Simulation summary

| Crystal | Symmetry | Method | Result |
|---|---|---|---|
| TiF | R-3m | r2SCAN+U+rVV10 | mean atoms-in-molecules (AIM) charge on Ti 0.80 e; mean atoms-in-molecules (AIM) charge on F -0.80 e |
| CuFeO | No. 129 | r2SCAN | O-site V_zz 2.42 ×10²¹ V/m²; asymmetry parameter of the electric field gradient at O 0.00; O quadrupolar coupling magnitude 1.50 MHz; O NQR frequency ν_NQR (highest line) 0.449 MHz |